First-principles data

Sn on In's site with added F near the interface of amorphous HfO2 on amorphous In2O3, 0.3 Å into the amorphous In2O3 from interface 1 / DFT-r2SCAN (remark: one site in one model; its depth differs with its charge; not checked against measurements) / E_b (positive if bound) vs. interstitial F 5.8 Å into amorphous In₂O₃, E_F at mid-gap of amorphous In₂O₃ -0.02 eV / E_bind (> 0 if bound) relative to interstitial F 5.8 Å into amorphous In₂O₃, E_F at CBM (a-In₂O₃) -0.02 eV